[DFT-r2SCAN] D022 VAl3 (I4/mmm), pressure: 6 GPa: average Fermi velocity = 2.340 10⁵ m/s
[DFT-PBEsol] Ag (Im-3m): average Fermi velocity = 13.72 10⁵ m/s, direction-averaged ω_p = 9.264 eV, ρ × λ (directional average) = 8.128 10⁻¹⁶ Ω m², energy relative to the face-centred cubic (fcc) structure = 41.94 meV per atom [expt.: Ag (phase not stated): plasma energy = 9.01 eV (Drude fit to measurements, epsilon infinity taken as 1)]
[DFT-PBEsol] RuPtAgTa (F-43m): average Fermi velocity = 4.719 10⁵ m/s, elastic constant C11 = 246.8 GPa, elastic constant C12 = 247.3 GPa, elastic constant C44 = 127.4 GPa, direction-averaged ω_p = 2.929 eV, ρ × λ (directional average) = 34.01 10⁻¹⁶ Ω m²
[DFT-PBEsol] L12 Ni3Ge: average Fermi velocity = 1.630 10⁵ m/s, direction-averaged ω_p = 1.774 eV, ρ × λ (directional average) = 25.49 10⁻¹⁶ Ω m²
[DFT-PBEsol] B2 PdCu: average Fermi velocity = 3.773 10⁵ m/s, direction-averaged ω_p = 5.995 eV, ρ × λ (directional average) = 8.459 10⁻¹⁶ Ω m²
[DFT (LDA)] CsCl-type MgPd (Pm-3m), (001) biaxial strain, ε = +1% (remark: doubtful): average Fermi velocity = 6.636 10⁵ m/s
[DFT-r2SCAN] B2 CoAl (Pm-3m), +2% strain applied along the [001] axis (remark: doubtful): average Fermi velocity = 2.848 10⁵ m/s
[DFT-PBEsol] rocksalt CdSe: average Fermi velocity = 4.429 10⁵ m/s, relative energy vs. the wurtzite polymorph = 91.46 meV per atom
[PW91] α-Zr, +1.2% strain applied along the [11-20] axis (remark: doubtful): average Fermi velocity = 2.882 10⁵ m/s
[WC] hcp La (P63/mmc) (remark: doubtful): average Fermi velocity = 2.917 10⁵ m/s
[DFT-r2SCAN] nickeline (NiAs) (remark: doubtful): average Fermi velocity = 5.950 10⁵ m/s
[DFT-PBEsol] hcp Lu, pressure: 2 GPa (remark: doubtful): average Fermi velocity = 3.207 10⁵ m/s